First-principles data

Formula & Symmetry & System & Method & Remark & Total magnetization of the cell [Bohr magnetons] & Maximum atom-resolved spin moment [Bohr magnetons] \\
\hline
kesterite Cu$_2$ZnGeTe$_4$ & - & Zr replacing Zn, 1 in every 4 substituted & r2SCAN meta-GGA & doubtful: the moment doesn't fit the electron count, so bands are partly filled on this k-mesh & 0.506 & 0.294 \\
VMn$_2$Se$_3$ & Pm & Os replacing Mn (8-fold site), 1 in every 8 substituted & r2SCAN+rVV10 & - & 2.999 & 4.076 \\
BaTiO$_3$ & Pm & neutral Ba monovacancy, 30 atoms per supercell & WC & doubtful: the moment doesn't fit the electron count, so bands are partly filled on this k-mesh & 1.618 & 0.181 \\
O1-NiO$_2$ & P-3m1 & Ru replacing Ni, 1 in every 9 substituted & rev-vdW-DF2 & - & 2 & 1.346 \\